First-principles data

At the r²SCAN molecular dynamics level, the recoil ejection of Hf from the surface of m-HfO₂(1̄11) surface, modified from bare by replacing O with 2 Cl (3.1 nm⁻²) (kick along the outward normal to the Hf atom, which has 4 Hf-O and 2 Hf-Cl bonds to the surface and lies 2.33 Å below the highest atom, 1.31 nm² cell at 0 K, one trajectory after a recoil of 21.91 eV, the departing fragment being the kicked atoms with any ligands that hung on them, less any that have broken away) (remark: may be off, as the trajectory didn't conserve energy well) shows a rise of the leaving fragment at t = 123.71 fs of 3.50 angstrom, a rise of the leaving fragment at t = 193.58 fs of 4.00 angstrom, a rise of the leaving fragment at t = 243.68 fs of 4.52 angstrom, a rise of the leaving fragment at t = 284.27 fs of 5.00 angstrom and a rise of the leaving fragment at t = 380.06 fs of 5.50 angstrom.